tetragonal HgPtSeTe [P4/mmm] by PET-OMAD-S (machine-learned potential) → volume 21.8 Å³/atom